DFT results

At the r²SCAN level, near-interfacial V_O defect with one S atom added, a-Al₂O₃ on a-InGaZnO₄ (depth in a-Al₂O₃ = 5.1 Å, relative to interface 1) (remark: one site in one model; a nearby site is lower; a lower state of another sort isn't counted; a lower structure may be missing; includes a wider rearrangement of the stack; not checked against measurements) shows a binding energy of S relative to a free S atom (positive if bound), Fermi level at the VBM of amorphous InGaZnO₄ of 3.35 eV.
At the HSE level, defect complex of an oxygen vacancy and an added sulfur atom near the a-SiO₂/a-InGaZnO₄ heterointerface (model 2) (depth in a-InGaZnO₄ = 0.5 Å, relative to interface 2) (remark: one site in one model; not checked against measurements) shows an energy required to remove the S atom to a free neutral atom at fixed defect charge +1 of 3.20 eV and an energy required to remove the S atom to a free neutral atom at fixed defect charge 0 of 4.34 eV.